Calculated properties

rev-vdW-DF2 gives the H-elimination step cyclo[CH2CH2CH2CH2CHCH]* → cyclo[CH2CH2CH2CHCHCH]* + H* on an Mo(111) slab (remark: this method missed its lab check) an intrinsic activation energy of the surface step, from the adsorbed reactant of 0.28 eV and an apparent activation energy relative to the gas-phase reactant of -1.32 eV.
optB88-vdW//rev-vdW-DF2 gives the reaction HCO* → CH* + O* on Mo/N-terminated β-Mo2N(001) (remark: the same calculation in rev-vdW-DF2 missed its lab check) an intrinsic activation energy of the surface step, from the adsorbed reactant of 1.21 eV.
rev-vdW-DF2 gives *CH3C(CH3)OH → *CH3C(CH3)O + *H over Ru(0001) (remark: this method missed its lab check) an intrinsic activation energy of the surface step, from the adsorbed reactant of 0.73 eV.
optB88-vdW//rev-vdW-DF2 gives O atom transfer from adsorbed CH3C(CH3)O to the Al-terminated Al3Ti(110) surface, leaving CH3CCH3* (remark: the same calculation in rev-vdW-DF2 missed its lab check) an intrinsic activation energy of the surface step, from the adsorbed reactant of 0.19 eV and an apparent activation energy relative to the gas-phase reactant of -1.13 eV.
rev-vdW-DF2 predicts that the CH2N(CH2)NH2* fragmentation step giving CH2NCH2* + NH2* on an Ir(111) slab (remark: this method missed its lab check) has an intrinsic activation energy of the surface step, from the adsorbed reactant of 1.18 eV.
RPBE//rev-vdW-DF2 predicts that the reaction CH3C(CH2)CH3* → CH3C(CH2)CH2* + H* on Ru/Si-terminated CsCl-type RuSi(110) (remark: the reactant is unbound in this method, so this means little) has an intrinsic activation energy of the surface step, from the adsorbed reactant of 0.99 eV.
r²SCAN+rVV10//rev-vdW-DF2 gives the reaction Ni(CH3CH(CH2)NC(CH3)NCH(CH3)CH3)(iPr-amd)* → Ni(iPr-amd)* + CH3CH(CH2)NC(CH3)NCH(CH3)CH3* on Al/Ni-terminated NiAl(110) (iPr-amd: N,N'-diisopropylacetamidinate) (remark: the same calculation in rev-vdW-DF2 missed its lab check) an intrinsic activation energy of the surface step, from the adsorbed reactant of 0.26 eV.
rev-vdW-DF2 gives the reaction HCl* → Cl* + H* on Ni/Si-terminated NiSi(111) precovered with 3.5 Cl per nm² (supercell area of 1.16 nm²) (remark: this method missed its lab check on clean surfaces' barriers) an intrinsic activation energy of the surface step, from the adsorbed reactant of 0.33 eV, an apparent activation energy relative to the gas-phase reactant of 0.06 eV and a transition-state destabilisation relative to the clean surface, both energies referenced to the gas (positive = less stable) of 0.28 eV.